compound & symmetry & system & functional & ionization energy [eV] \\
\hline
Ta2Mo2O11 & R-3m & (0001) surface, ending in O over Mo, from the bulk band edges & HSE & 9.76 \\
Y$_2$VO$_5$ & C2/c & (20$\bar{1}$) face, top layer O, then O, from the bulk band edges & r²SCAN+U & 3.94 \\
CaZrO3 & R-3c & (10-11) surface, ending in half a plane of CaO over O, from the bulk band edges & r²SCAN & 6.02 \\
C$_{20}$H$_{24}$N$_2$O$_{14}$Rb$_2$ & P$\bar{1}$ & (010) face, top layer H, then 2 H, from the bulk band edges & r²SCAN+rVV10 & 6.29 \\
SrTi(BO$_3$)$_2$ & R$\bar{3}$ & (10$\bar{1}$4) face, top layer O, then O and B, from the bulk band edges & r²SCAN & 7.07 \\
AgBSe$_2$ & I$\bar{4}$2d & (102) face, top layer Se, then Ag$_2$B$_2$Se$_2$, from the bulk band edges & r²SCAN & 5.47 \\
BiInS$_3$ & P2$_1$/m & (101) face, top layer S, then S and In, from the bulk band edges & r²SCAN+rVV10 & 6.30 \\
AsPO4 & Pnma & (011) surface, ending in As over O, from the bulk band edges & r²SCAN+rVV10 & 8.29 \\
OsBr$_4$ & Pbca & (011) face, top layer Br (out of OsBr$_3$), then Br (out of OsBr$_3$), OsBr$_2$ (out of OsBr$_3$), Br, OsBr$_2$ (out of OsBr$_3$) and Br, from the bulk band edges & HSE & 6.53 \\
beta-Mg$_2$P$_2$O$_7$ & - & (110) face, top layer 2 O, then Mg, from the bulk band edges & r²SCAN & 7.75 \\
SrZnSbF & P4/nmm & (100) surface, ending in SrZnSbF over SrZnSbF, from the bulk band edges & HSE & 3.55 \\
K$_4$ZnBi$_2$ & C222$_1$ & (110) face, top layer half a plane of K, then K, from the bulk band edges & HSE & 2.68 \\
Ag$_2$CdGeTeSe$_3$ & Cm & (111) face, top layer Se, then Ge, Se and Ag, from the bulk band edges & r²SCAN+rVV10 & 5.27 \\
antifluorite K2PtCl6 & Fm-3m & (110) surface, ending in 2 Cl over K2PtCl2, from the bulk band edges & HSE & 8.21 \\
Ba$_8$Sb$_4$H$_2$O & I4/mmm & (001) face, top layer Ba, then Sb, from the bulk band edges & r²SCAN+rVV10 & 3.52 \\
Ba$_2$La$_2$NiTe$_2$O$_{12}$ & R$\bar{3}$ & (0001) face, top layer Ba, then 3 O, from the bulk band edges & HSE & 5.48 \\
cubic perovskite CsCdF3 & Pm-3m & (100) surface, ending in CdF2 over CsF, from the bulk band edges & r²SCAN & 7.11 \\
CsSbF$_4$ & Pbam & (201) face, top layer half a plane of F, then F, from the bulk band edges & HSE & 7.38 \\
SrZrO$_3$ & Cmcm & (010) face, top layer Sr$_2$O$_2$, then O, from the bulk band edges & r²SCAN & 4.41 \\
SrPdTeO$_6$ & P312 & (0001) face, top layer half a plane of Sr, then 3 O, from the bulk band edges & r²SCAN & 4.14 \\
CaAsO3 & P-1 & (100) surface, ending in 2 O over O, from the bulk band edges & r²SCAN & 6.44 \\
NpI$_3$ & Cmcm & (041) face, top layer I, then I, I, Np and I, from the bulk band edges & r²SCAN+rVV10 & 5.72 \\
CsNa2BO3 & Pmmn & (011) surface, ending in CsNa over O, from the bulk band edges & HSE & 3.65 \\
Mg(OH)F & Pnma & (001) face, top layer H, then half a plane of F, O and 2 Mg, from the bulk band edges & HSE & 7.73 \\